First-principles data

| Crystal | Space group | Theory | Occupied Sb 5p band center relative to the Fermi level [eV] |
|---|---|---|---|
| strontium tin antimonide (Sr3Sn4Sb) | I4/mcm | DFT-r2SCAN | -1.14 |